Calculated properties

Calculations on the gas-phase reaction GaHEt2 → GaHEt + Et with PBE0-D3(BJ) (remark: not checked against measurements) yield a bond dissociation enthalpy (BDE) at 298 K of 281.4 kJ/mol and a reaction entropy change at 298 K, 1 bar of 186 J/(mol K).

Calculations on a free pair of neutral potassium atoms (lowest electronic state found, relative to the separated-atom limit) with scalar-relativistic Hartree-Fock (remark: not checked against measurements) yield an interaction energy ΔE_int at 0.5 Å of 849.6 eV, an interaction energy ΔE_int at 0.6 Å of 523.9 eV, an interaction energy ΔE_int at 0.7 Å of 346.4 eV, an interaction energy ΔE_int at 0.8 Å of 225.1 eV, an interaction energy ΔE_int at 0.9 Å of 148.4 eV and an interaction energy ΔE_int at 1 Å of 102.1 eV.

With transition-state theory on r2SCAN+rVV10, we obtain for trimethylgallium adsorbed on a-Al₂O₃ slab with 7.2 surface OH per nm² (at a gas pressure of 10 Pa, in a 1.11 nm² simulation cell) (remark: not checked against measurements; includes a surface proton's move; one patch of a glass that a learned potential made; the slab has a lower form) a log10(equilibrium coverage) of the molecularly adsorbed species at 250 °C, as a fraction of sites and with reactions neglected of -2.3.

With PBE0-D3(BJ)//ωB97X-D3(BJ), we obtain for the gas-phase reaction e + Y(OH) → Y⁺ + OH + 2e (remark: not checked against measurements; a ground state's spin is unsure) a minimum energy thermochemically required for the reaction at 0 K of 11.68 eV.